Calculated properties

crystal & system & functional & remark & result \\
\hline
4H-SiC(0001) surface with each topmost Si atom terminated by one H atom & etch step (*C)3SiH + HF(g) → (*C)3SiF + H2(g) (HF replacing H), 0.98 nm² supercell & HSE06-D3(BJ)//r2SCAN+rVV10 with a ωB97M-V cluster correction & r2SCAN+rVV10 missed its lab check on barriers; on the hexagonally stacked one of this polytype's two terraces & activation barrier (from the adsorbed state) 1.62 eV; transition-state energy (relative to the separated reactants) 1.53 eV; reverse barrier (from the adsorbed products) 2.86 eV \\
bare W(110) & etch step O3(g) → 3 O (each on 3 W) (O3 breaking its O-O bond), 1.13 nm² cell & r2SCAN+rVV10 & not checked against measurements; no saddle was found & activation barrier (from the start of the path) 0.00 eV \\
SiO2(101) surface (α-cristobalite) bearing 4.9 OH/nm² as single silanols & reaction O-H* + Mn(EtCp)2 → O-Mn(EtCp)* + EtCpH (first ligand exchange), surface cell area 1.63 nm² & rev-vdW-DF2//r2SCAN+rVV10 & r2SCAN+rVV10 missed its lab check on barriers; a higher saddle may lie on the way; a spin crossing wasn't calculated & activation barrier (from the adsorbed state) 1.50 eV; reverse barrier (from the adsorbed products) 0.68 eV; overall barrier (largest rise from any state to a later one, desorption included) 1.76 eV \\
clean (001) surface of germanium with 2×1 periodicity & reaction GeH4(g) → GeH3* + H* (dissociative adsorption; GeH3 goes to the Sn atom and H to the Ge atom) at the two atoms of one dimer (bare Ge and bare Sn), surface cell area 2.56 nm² & rev-vdW-DF2//r2SCAN+rVV10 & r2SCAN+rVV10 missed its lab check on barriers; the saddle covers only part of the step & activation barrier (from the adsorbed state) 0.48 eV; transition-state energy (relative to the separated reactants) 0.18 eV \\
a-HfO2 with a surface OH coverage of 6.7 per nm² & reaction MoCl5 → MoCl4* + Cl* at a full inhibitor layer of ethanol (bound by EtOH + OH* → C2H5O* + H2O; 5.9 per nm²), less one molecule per cell,, 1.19 nm² surface unit cell & optB88-vdW//r2SCAN+rVV10 & not checked against measurements; its electronic state is in doubt; one patch of a glass that a learned potential made & activation barrier (from the adsorbed state) 1.79 eV \\
a-Si3N4 slab terminated by NH2 (4.3 nm⁻²) and NH (4.3 nm⁻²) & reaction Ru(C6H6)(chd) → Ru(C6H6)* + chd (Ru(C6H6)(chd) = (benzene)(1,3-cyclohexadiene)ruthenium), 1.16 nm² surface unit cell & r2SCAN+rVV10 & this method missed its lab check on barriers; a lower path may exist; from a constrained structure, not a true saddle; its edge-sharing tetrahedra may be unusually reactive; one patch of a glass that a learned potential made; the slab has a lower form & activation barrier (from the adsorbed state) 2.73 eV; transition-state energy (relative to the separated reactants) 1.82 eV \\
Si(111) covered by 1 ML Cl (one per top Si atom) & etch step Cl2(g) → Cl (held as an anion, near the surface but with no covalent bond to it) + Cl (on its neighbour Si and a further Si), with the surface's Si-Si parted (the first reaction of Cl2 near the Si-Si back bond of (*Si)3SiCl), surface unit cell of 1.15 nm² & RPBE//r2SCAN+rVV10 & r2SCAN+rVV10 missed its lab check on barriers; another bond may react more easily & activation barrier (from the adsorbed state) 2.34 eV; transition-state energy (relative to the separated reactants) 2.41 eV; reverse barrier 0.11 eV; overall barrier (largest rise from any state to a later one) 2.41 eV \\
fluorosilicate glass (SiOF) with 7 atomic percent fluorine (model composition Si36F8O68) & reaction Si-O + NH3 → Si-NH2 + H-O of one molecule with one Si-O bond, local geometry of one site picked for low-energy transition and final states: 1.63 Å bond from the attacked Si (4 O ligands) to the leaving O (bound to 2 Si, 123° apart) & rev-vdW-DF2 on r2SCAN+rVV10 geometries & barely checked against measurements; the glass is a bond-switching model; other bonds change too; probably about 0.2 eV too low, to judge by coupled cluster on molecules; includes the molecule's move from another atom, where it may react more easily & activation barrier (from the molecule's lowest state beside the bond) 0.72 eV \\
H-terminated Si0.5Ge0.5(100)-(2×1) surface with one H per dimer atom & etch step (*Si)GeF3 + HF(g) + H2O(g) → *SiH + GeF4(g) + H2O(g) (HF breaking the last Ge-Si back bond, with H2O as the proton's relay; once the site has reacted with 2 HF), initial bond lengths at one Ge site: Ge–F 1.72, 1.74, 1.74 Å, Ge–Si 2.39 Å, cell area 1.22 nm² & HSE06-D3(BJ)//r2SCAN+rVV10 & r2SCAN+rVV10 missed its lab check on barriers; one random arrangement of the alloy & activation barrier (from the adsorbed state) 2.23 eV; transition-state energy (relative to the separated reactants) 1.47 eV; reverse barrier (from the adsorbed products) 1.04 eV \\
clean (2×1)-reconstructed Si0.25Ge0.75(001) & reaction SiH2Cl2(g) → SiHCl2* + H* (dissociative adsorption) at the two atoms of one dimer (bare Si and bare Si), surface cell area 2.51 nm² & HSE06-D3(BJ)//r2SCAN+rVV10 & r2SCAN+rVV10 missed its lab check on barriers; one random arrangement of the alloy & activation barrier (from the adsorbed state) 0.22 eV; transition-state energy (relative to the separated reactants) -0.35 eV; reverse barrier 2.10 eV; overall barrier (largest rise from any state to a later one) 0.22 eV \\
Cu2O(100) with bridging OH at an areal density of 5.6/nm², standing in for copper's native oxide & reaction O-H* + Hf(MeCp)2Me(OMe) → O-Hf(MeCp)2(OMe)* + CH4 (Hf(MeCp)2Me(OMe) = methoxo(methyl)bis(methylcyclopentadienyl)hafnium), 1.43 nm² surface unit cell & r2SCAN+rVV10 & this method missed its lab check on barriers & activation barrier (from the adsorbed state) 0.86 eV; transition-state energy (relative to the separated reactants) -0.37 eV \\
bare TiN(100) & reaction [C6H6N]* + MoOCl4 → Cl* + [C6H6N]MoOCl3 at a full inhibitor layer of aniline (bound by aniline → C6H6N* + ½ H2; 4.5 per nm²), 1.78 nm² cell & optB88-vdW//r2SCAN+rVV10 & not checked against measurements; an unconfirmed saddle; its electronic state is in doubt; other bonds change too; the adsorbed precursor is ionized, so this holds only at about one per cell & activation barrier (from the adsorbed state) 0.98 eV \\